DFT results

Ir3PtNi4Si8 (space group Pm)
functional: HSE12
density of states within about 0.4 eV of the Fermi level: 0.158 states/eV per atom

tetragonal intermetallic Nb₂Cr (space group I4/mmm, No. 139)
functional: PBEsol
density of states within about 0.4 eV of the Fermi level: 1.075 states/eV per atom

tetragonal Y₂RuFeSi₂ (yttrium ruthenium iron silicide) (space group P4̄m2, No. 115)
functional: TM
density of states within about 0.4 eV of the Fermi level: 0.758 states/eV per atom

cubic Mn₇CdO₁₂ (manganese cadmium oxide) (space group Im3̄, No. 204), V_{O} (q = 0) center, simulation box of 40 atoms
functional: HSE06
density of states within about 0.4 eV of the Fermi level: 0.062 states/eV per atom
spin polarisation near the Fermi level: 99.53 %
net spin moment of the cell: 56 μB
largest spin moment on one atom: 4.067 μB

tetragonal intermetallic PtAgCu₃ (space group I4mm, No. 107), V_{Pt} (q = 0) center, simulation box of 45 atoms
functional: OFR2
density of states within about 0.4 eV of the Fermi level: 0.381 states/eV per atom

cubic Cr₃As (chromium arsenide) (space group Pm3̄n, No. 223), Cr_{As} (q = 0) center, simulation box of 32 atoms
functional: r²SCAN
density of states within about 0.4 eV of the Fermi level: 0.846 states/eV per atom

Sr2Au6Ge3 (space group P31m), Zn substituting for Au (3-fold site), 1 in 18
functional: r2SCAN+SOC
density of states within about 0.4 eV of the Fermi level: 0.370 states/eV per atom

tetragonal CaPdPtGe₂ (calcium palladium platinum germanide) (space group I4̄m2, No. 119)
functional: WC
density of states within about 0.4 eV of the Fermi level: 0.503 states/eV per atom

tetragonal intermetallic CaPt₂Ga₂ (space group P4/nmm, No. 129)
functional: r²SCAN
density of states within about 0.4 eV of the Fermi level: 0.406 states/eV per atom

B8 aluminum phosphide
functional: LDA
density of states within about 0.4 eV of the Fermi level: 0.199 states/eV per atom

orthorhombic intermetallic CaAuAl₂ (space group Cmcm, No. 63)
functional: PBEsol
density of states within about 0.4 eV of the Fermi level: 0.325 states/eV per atom

rhombohedral LaCuO₃, V_{Cu} (q = 0) center, simulation box of 40 atoms
functional: PBEsol
density of states within about 0.4 eV of the Fermi level: 0.238 states/eV per atom

triclinic intermetallic ScCu₂Zn₁₀ (space group P1̄, No. 2), V_{Cu} (q = 0) center, simulation box of 26 atoms
functional: r²SCAN
density of states within about 0.4 eV of the Fermi level: 0.358 states/eV per atom

D022 VPd₃
functional: r²SCAN
density of states within about 0.4 eV of the Fermi level: 0.815 states/eV per atom
spin polarisation near the Fermi level: 38.55 %
largest spin moment on one atom: 1.155 μB

monoclinic intermetallic Sc₉Ni₃PtAu₅ (space group Cm, No. 8), small pair separation
functional: HSE06
remark: doubtful: the cells may differ in a second way, such as a distortion that only some of them made, so their differences needn't come from the stated change
density of states within about 0.4 eV of the Fermi level: 0.513 states/eV per atom

orthorhombic Sc₂HfS₄ (scandium hafnium sulfide) (space group Cmmm, No. 65), V_{Sc} (q = 0) center, simulation box of 28 atoms
functional: HSE06
density of states within about 0.4 eV of the Fermi level: 0.277 states/eV per atom